First-principles data

Ti2HgSi2N5 in R-3m, No. 166, wavelength: 633, thickness: 10 by GGA-PBEsol => lowest principal plasma energy 0.19 eV, reflectance (633 nm) 58 %, plasmonic figure of merit −ε′/ε″ at 633 nm 0.73, L* value 66, a* (+ red, − green) 18, CIELAB b* 29
tetragonal YC2 by r2SCAN+rVV10 => lowest principal plasma energy 6.46 eV, solar absorptance αs (flat surface) 12 %, plasmonic figure of merit −ε′/ε″ at 633 nm 11.01, reflectance (633 nm) 94 %, visible light transmission (VLT) at 10 nm film thickness 83 %, reflectance contrast between polarisations at 633 nm 3 points